crystal	space group	method	tuned short-range exact-exchange mixing parameter [%]	spread of the WF selected for tuning [Å²]
K₂LiSb₃O₉	P-3	an optimally tuned hybrid (PBE-based)	27.3	0.94